First-principles data

Task: estimate the HSE06 result for P substituting for Si (next to 1 C) in GeSi6C (space group Amm2) (1 in 24).
Answer: density of states within about 0.4 eV of the Fermi level 0.098 states/eV per atom

Task: estimate the SG4 result for silicon replacing carbon in a sheet of Nb$_2$CSe$_2$ (1/9 substitution).
Answer: density of states within about 0.4 eV of the Fermi level 0.222 states/eV per atom

Task: estimate the r²SCAN+D3(BJ)-ATM result for a neutral strontium-site vacancy in Sr$_2$Rh$_3$Pt (space group R$\bar{3}$m) (supercell of 24 atoms).
Answer: density of states within about 0.4 eV of the Fermi level 0.999 states/eV per atom

Q: What does HSE06 give for Ta$_2$Sn$_4$Pt$_2$PSe$_{15}$ (space group Pm) (intermediate pair configuration)?
A: The density of states within about 0.4 eV of the Fermi level is 0.203 states/eV per atom.

Q: What does r2SCAN give for niobium replacing titanium (site 3 of 3) in HfTi$_3$Al$_2$C$_2$ (space group P3m1) (1/12 substitution)?
A: The density of states within about 0.4 eV of the Fermi level is 0.348 states/eV per atom.

Task: estimate the PBEsol result for a neutral niobium-site vacancy (5-fold site) in BaNb$_5$O$_8$ (space group P4/m) (supercell of 28 atoms).
Answer: density of states within about 0.4 eV of the Fermi level 0.256 states/eV per atom

Task: estimate the GFN1-xTB (tight binding) result for zinc replacing niobium (site 1 of 2) in niobium diselenide (space group P6$_3$/mmc) (1/12 substitution) (remark: doubtful: it relaxed to a cell whose proportions differ from the given one's by over 8%).
Answer: density of states within about 0.4 eV of the Fermi level 1.041 states/eV per atom

Q: What does r²SCAN+SOC give for YSc$_6$Se$_8$ (space group I4/mmm)?
A: The density of states within about 0.4 eV of the Fermi level is 0.526 states/eV per atom.

Task: estimate the rMS-RPBEl result for Al$_2$Mo$_5$ (space group R$\bar{3}$m).
Answer: density of states within about 0.4 eV of the Fermi level 0.793 states/eV per atom

Q: What does PBEsol give for cobalt replacing ruthenium in MgRu$_2$B$_2$ (space group P4/mbm) (1/12 substitution)?
A: The density of states within about 0.4 eV of the Fermi level is 0.387 states/eV per atom.

Task: estimate the r²SCAN+rVV10 result for a neutral oxygen interstitial in Ag$_2$RhBr$_6$ (space group P$\bar{3}$1m) (supercell of 27 atoms).
Answer: density of states within about 0.4 eV of the Fermi level 0.710 states/eV per atom

Task: estimate the HSE06 result for neutral niobium on the tungsten site in Nb$_2$VWC$_3$ (space group R3m) (supercell of 28 atoms).
Answer: density of states within about 0.4 eV of the Fermi level 0.245 states/eV per atom

Q: What does r²SCAN+rVV10+SOC give for Hf$_5$Te$_4$ (space group I4/m)?
A: The density of states within about 0.4 eV of the Fermi level is 0.554 states/eV per atom.

Task: estimate the PBEsol result for neutral copper on the scandium site in ScCu$_4$Al (space group F$\bar{4}$3m) (supercell of 24 atoms).
Answer: density of states within about 0.4 eV of the Fermi level 0.382 states/eV per atom

Task: estimate the HSE06 result for molybdenum replacing tungsten (site 1 of 2) in W$_3$O$_8$ (space group P2/c) (1/12 substitution).
Answer: density of states within about 0.4 eV of the Fermi level 0.025 states/eV per atom, spin polarisation near the Fermi level 75.28 %, net spin moment of the cell 2 μB and largest spin moment on one atom 1.769 μB

Task: estimate the r2SCAN result for ZrTiPt$_2$Si$_2$ (space group Pmc2$_1$).
Answer: density of states within about 0.4 eV of the Fermi level 0.321 states/eV per atom